| compound | space group | case | theory | remark | surface energy [J m⁻²] |
|---|---|---|---|---|---|
| MnIn23As7TeSe24 | Cm | (100) surface | r2SCAN+rVV10 | may be polar | 0.59 |
| Sr2Sc2O5 | Ima2 | (211) surface | r2SCAN meta-GGA | - | 1.19 |
| Ba2GaGeN(1 0 -1) | No. 11 | - | r2SCAN+rVV10 | - | 0.74 |
| Zr3Pt4(14-50) | No. 148 | - | r2SCAN meta-GGA | - | 1.59 |
| KLaO(CO3) | No. 187 | (0001) face | DFT (PBEsol) | - | 0.66 |
| Rb5Ga12Ge14As8(3 1 1) | No. 216 | - | r2SCAN+rVV10 | - | 0.67 |
| Cu3Be4Al5O16(1 -1 1) | No. 2 | - | r2SCAN+U | may be polar | 1.66 |
| AgBi2Te4 | C2/m | (601) surface | r2SCAN+rVV10 | - | 0.32 |
| TaWC2 | P63/mmc | (20-21) surface | r2SCAN meta-GGA | - | 2.77 |
| BaY2Te4(2 0 1) | No. 62 | - | r2SCAN+rVV10 | may be polar | 0.71 |
| CuZnRhO3 | R3m | (10-11) surface | r2SCAN meta-GGA | may be polar | 1.35 |
| Ba2LaCu2TaO9(1 0 2) | No. 123 | - | r2SCAN meta-GGA | - | 1.13 |
| Sc4Zr2Cu8Be12Zn3(1 0 -1) | No. 12 | - | r2SCAN meta-GGA | - | 1.90 |
| CsCl-type YRh(2 2 1) | - | - | r2SCAN meta-GGA | - | 1.52 |
| Ag3NbS4(1 0 0) | No. 215 | - | r2SCAN meta-GGA | may be polar | 0.50 |
| CsBiTe2(2 2 -1) | No. 15 | - | r2SCAN+rVV10 | - | 0.23 |
| Li2HgGaAlS5 | C2 | (301) surface | r2SCAN meta-GGA | - | 0.52 |
| Zr30In5CBi18(10-10) | No. 162 | - | DFT (PBEsol) | - | 1.10 |
| InAlOTe2 | Cm | (010) surface | r2SCAN+rVV10 | - | 0.42 |
| TaW2Co2NiB3(0 1 2) | No. 14 | spin-restricted | r2SCAN meta-GGA | - | 3.54 |
| Rb3VSe4(1 0 1) | No. 62 | - | r2SCAN+rVV10 | - | 0.33 |
| Tb5Ag2Sb(3 1 0) | No. 140 | - | r2SCAN+rVV10 | - | 1.23 |
| Y2SbO2 | I4/mmm | (105) surface | r2SCAN meta-GGA | - | 0.94 |
| Ba3Ca4H12Br2(12-31) | No. 174 | - | r2SCAN meta-GGA | - | 0.47 |